Simulation summary

## PtSSn(1 0 0) [No. 29], 6.1 Å thick film
HSE06 results
electron affinity: 4.44 eV

## Hf2CrRh [P4/mmm], (110) surface, 6.8 Å film
PBEsol results
surface energy γ: 2.24 J m⁻²

## Cu2InZr, slab model of the (110) surface, thickness ≈ 9 Å, Au substituted for the outermost Cu
HSE06 results
calculated bandgap energy: 0.00 eV

## Al8Cu2Ni2Ru3W [No. 69]
PET-OMat-S (machine-learned potential) results
Debye temperature derived from elastic moduli: 410.8 K